Computed values

HSE06+D3(BJ) run on monoclinic NbWS₃Se in Pm, neutral W vacancy, 36-atom cell, chemical potentials of the pure elements (remark: doubtful: it includes the strain energy of another functional's geometry) finished: E_f = 6.20 eV
DFT-PBEsol run on ScCuZnAl in F-43m, neutral Sc-on-Cu antisite, 32-atom cell, from the pure elements finished: E_f = 1.72 eV
mBEEF run on tetragonal ZrVRh₆ in P4/mmm, neutral Zr vacancy, 32-atom cell, chemical potentials of the pure elements (remark: doubtful: it includes the strain energy of another functional's geometry) finished: E_f = 5.74 eV
hybrid DFT (HSE06) run on monoclinic MgPd₇Sb₂As₂ in C2/m, neutral interstitial B atom, 48-atom cell, chemical potentials of the pure elements (remark: doubtful: it includes the strain energy of another functional's geometry) finished: E_f = 0.57 eV
DFT-PBEsol run on Zr3WN6 in Cmc21, neutral Zr vacancy (site 1 of 2), 40-atom cell, from the pure elements finished: E_f = 12.36 eV
DFT-PBEsol run on tetragonal ZrPd₂Si₂ in I4/mmm, neutral Zr vacancy, 25-atom cell, chemical potentials of the pure elements finished: E_f = 3.73 eV
DFT (r2SCAN) run on CaMg4Au2 in P42/mnm, neutral Mg vacancy, 28-atom cell, from the pure elements finished: E_f = 1.28 eV
OFR2 run on tetragonal In₄N₂PAs in P-42m, neutral P vacancy, 32-atom cell, chemical potentials of the pure elements (remark: doubtful: it includes the strain energy of another functional's geometry) finished: E_f = 0.65 eV